Simulation summary

Task: estimate the MACE-MPA-0 (machine-learned potential) result for HoAgS2 (I41/amd).
Answer: formation enthalpy -1.31 eV per atom

Q: What does SCAN give for Ti2PtCo (P4/mmm) (remark: doubtful: it includes the strain energy of another functional's geometry)?
A: The formation enthalpy is -0.69 eV per atom.

Task: estimate the DFT (PBE) result for YScInN3 (P3m1) (+3% (0001) biaxial strain) (remark: without LO-TO splitting).
Answer: top zone-centre optical mode 539 1/cm

Q: What does AM05 give for Fe7Pt8Pd (Cmmm) (remark: doubtful: it includes the strain energy of another functional's geometry)?
A: The formation enthalpy is -0.19 eV per atom.

Task: estimate the r²SCAN+D3(BJ) result for CaCdGe (P-62m) (in the unit cell of CaCdPb) (remark: doubtful).
Answer: D(E) averaged from about 0.2 eV below to about 0.2 eV above E_F 0.122 states/eV per atom

Task: estimate the AM05 result for Mg3SeTe2 (P-3m1).
Answer: hole conductivity effective mass (directional harmonic mean) 0.314 m_0

Task: estimate the DFT (LDA) result for Rb2Na2PBr (P4mm).
Answer: cell volume per atom 29.9 Å3/atom

Q: What does GFN1-xTB (tight binding) give for SnSi5 (P-6m2)?
A: The cell volume per atom is 23.4 Å3/atom.